Crystal, Symmetry, Method, Result
trigonal CrTi4Ge3, P-31m, DFT (r2SCAN), ΔEf -0.62 eV atom⁻¹
monoclinic SrPtP2O8, C2/m, r²SCAN+rVV10, shear modulus G 45 GPa; Young's modulus E 115 GPa
triclinic Al15InCu16Se24S8, P1, B3LYP, net magnetic moment μ 0.00 μB/atom
B2 FeSi (110) surface, -, DFT (r2SCAN), adsorption energy E_ads of H at the r2SCAN level -0.19 eV; adsorption energy E_ads of N at the r2SCAN level -0.12 eV; r2SCAN adsorption energy of H relative to that of N -0.08 eV